## Ba₄SbTe₂I (I4/mmm)
DFT-LDA results
remark: doubtful: it includes the strain energy of another functional's geometry
formation energy per atom: -1.64 eV per atom

## La₂BiAsO₄Te₂ (Amm2)
DFT (r2SCAN) results
formation energy per atom: -2.01 eV per atom

## Rb3O4F (I4/mmm)
DFT (r2SCAN) results
formation energy per atom: -1.32 eV per atom

## InBSb₂ (R3m)
DFT-LDA results
formation energy per atom: 0.44 eV per atom

## Hf₂RuPdP₂ (hafnium ruthenium palladium phosphide) (I4̄2d)
hybrid DFT (HSE06) results
formation energy per atom: -0.97 eV per atom

## Cs₂WI₆ (cesium tungsten iodide) (Fm3̄m)
MS-B86bl results
formation energy per atom: -0.69 eV per atom

## Mo-Ir compound MoIr (R3̄m)
RPA@r2SCAN results
formation energy per atom: -0.14 eV per atom

## ZnPbTe₂ (zinc lead telluride) (P4/mmm)
optB88-vdW results
formation energy per atom: -0.19 eV per atom

## HfZrTaS6 (R3)
PET-OMAD-S (machine-learned potential) results
remark: doubtful: it includes the strain energy of another functional's geometry
formation energy per atom: -1.41 eV per atom

## CClN (I4mm)
rVV10 results
formation energy per atom: 0.25 eV per atom

## PbCd₃S₄ (lead cadmium sulfide) (Pm)
PBEsol+D3(BJ) results
remark: doubtful: it includes the strain energy of another functional's geometry
formation energy per atom: -0.54 eV per atom

## HfPt2S2Se4 (P-3m1)
r2SCAN+D3(BJ) results
formation energy per atom: -0.92 eV per atom

## NbWB2 (P1), P1 order with 60% unlike pairs
PET-OMAD-S (machine-learned potential) results
formation energy per atom: -0.65 eV per atom

## SnIrSSe₃ (Pm)
optB86b-vdW results
formation energy per atom: -0.39 eV per atom

## Hf-Zn-Al compound Hf₅Zn₄Al (P4/mmm)
hybrid DFT (HSE06) results
formation energy per atom: -0.20 eV per atom

## In₃Al₂Sb₂As₃ (Imm2)
PET-MAD-S 1.6+D3(BJ) (machine-learned potential) results
formation energy per atom: -0.33 eV per atom